## Li2ZnOSe (P4/mmm)
DFT (PBE) results
lowest q = 0 optical phonon frequency ν_opt (minus sign if imaginary): -28.27 cm⁻¹

## ordered In₀.₅Al₀.₅P₀.₅Sb₀.₅ (Pmm2)
DFT (r2SCAN) results
lowest q = 0 optical phonon frequency ν_opt (minus sign if imaginary): 69.49 cm⁻¹